1. Cd2Be2S3Se [Pmm2]: PBE+D3 computed band gap 1.63 eV
2. Ag3Cu3Sn2 [Pmm2, no. 25], under 2.5 GPa pressure: PW91 computed band gap 0.00 eV